DFT results

crystal; symmetry; method; result
Ba11Sr4; P42/mnm; DFT-r2SCAN; "mean Bader effective charge QB of Ba 0.12 e; mean Bader effective charge QB of Sr -0.33 e"
Ca4Rh7P6; Im-3m, No. 229; DFT-r2SCAN; "mean Bader effective charge QB of Ca 1.37 e; mean Bader effective charge QB of Rh -0.32 e; mean Bader effective charge QB of P -0.54 e"